Within DFT (r2SCAN), BaIn5 (P6/mmm) is found to have a bulk modulus B of 34 GPa.
Within DFT (r2SCAN), Y2PdGa2 (C2/m) is found to have an ε1 at 633 nm of -5.1 and an ε″(633 nm) of 12.
Y6Zn2S3 (C2/m) was studied in DFT (r2SCAN), where its number of electrons in occupied 4d states per Y atom equals 2.2, its centre of gravity of the occupied Y 4d states with respect to the Fermi energy equals -2.19 eV, its number of electrons in occupied 3d states per Zn atom equals 9.9, its centre of gravity of the occupied Zn 3d states with respect to the Fermi energy equals -7.26 eV, its number of electrons in occupied 3p states per S atom equals 4.6 and its centre of gravity of the occupied S 3p states with respect to the Fermi energy equals -5.02 eV.
Within DFT (r2SCAN), Pd5AlSb (P4/mmm) is found to have an Im ε_inter at ħω = 3 eV of 11 and an Im ε_inter at ħω = 5 eV of 6.0.